Simulation summary

trigonal TiZrHfPb3O9 (#156) by SevenNet-0 (machine-learned potential) → formation energy -2.5 eV/atom
orthorhombic ZrHfCo4Si4 (#65) by WC → formation energy -0.8 eV/atom
rhombohedral Ta4HfC5 (#166) by PBEsol → formation energy -0.8 eV/atom
monoclinic NbTa2Ti3C6 (#10) by PET-OMAD-S (machine-learned potential) → formation energy -0.9 eV/atom
Ti5NiBPb2 (Amm2) by PBEsol → formation energy -0.2 eV/atom
tetragonal InTi (#123) by PBEsol → formation energy -0.2 eV/atom
Ag3Pt (Pm-3m) by PBEsol → formation energy 0.0 eV/atom
hexagonal NbS2 (#194) by PBE (remark: doubtful: it includes the strain energy of another functional's geometry) → formation energy -1.1 eV/atom; vs lab value: NbS2 (phase not stated): formation enthalpy = -356 kJ/mol (298.15 K)
orthorhombic SiGe (#38) by r²SCAN (remark: doubtful: it includes the strain energy of another functional's geometry) → formation energy 0.0 eV/atom
BiSc3Se2S4, sheet by revTPSS (remark: doubtful: it includes the strain energy of another functional's geometry) → formation energy -1.5 eV/atom
hexagonal CoMnP (#189) by PET-OMat-S (machine-learned potential) → formation energy -0.6 eV/atom
L1₁-ordered CuPt by AM05 (remark: doubtful: it includes the strain energy of another functional's geometry) → formation energy -0.1 eV/atom
orthorhombic AuInCa4N2 (#38) by PET-OMAD-S (machine-learned potential) → formation energy -0.8 eV/atom
monoclinic GeHfSiN4 (#11) by PBE (remark: doubtful: it includes the strain energy of another functional's geometry) → formation energy -0.8 eV/atom
Ta3Nb3CP5 (R32) by PET-OMat-S (machine-learned potential) → formation energy -0.4 eV/atom
Cd3HgTe3S (Cm) by PBEsol+D3(BJ) (remark: doubtful: it includes the strain energy of another functional's geometry) → formation energy -0.3 eV/atom